| Formula | Case | Method | Quadrupole coupling eQVzz/h of ⁷⁵As [MHz] | Field-gradient asymmetry η | Net spin on the atom (in its Voronoi cell) [electrons] |
|---|---|---|---|---|---|
| GaAs | point defect Coᵢ, charge +1, spin 1, about Td symmetry, nucleus: As with 4 Ga at 2.45 to 2.46 Å, 6.34 Å from the atom with the most spin, mean of 24 alike | hybrid DFT (HSE06) | 3.58 | 0.82 | 0.001 |